Computed values

## Al7Ag5 (P2/m), neutral silver-site vacancy (V_Ag) (next to 6 Ag and 6 Al), 24-atom cell, Al-rich
r2SCAN-L results
remark: doubtful: it includes the strain energy of another functional's geometry
formation energy E_f: 0.55 eV

## GaIn2P3 (Pmm2), neutral indium-site vacancy (V_In) (site 1 of 3), 24-atom cell, from the pure elements
WC results
remark: doubtful: it includes the strain energy of another functional's geometry
formation energy E_f: 3.73 eV

## Ti5Te8 (C2/m), neutral tellurium-site vacancy (V_Te) (site 2 of 3), 26-atom cell, Te-rich
PBEsol results
formation energy E_f: 2.79 eV

## SnFe5 (P-3m1), neutral iron-site vacancy (V_Fe) (next to 11 Fe and 3 Sn), 36-atom cell, Sn-rich
HSE06 results
remark: doubtful: it includes the strain energy of another functional's geometry
formation energy E_f: 0.81 eV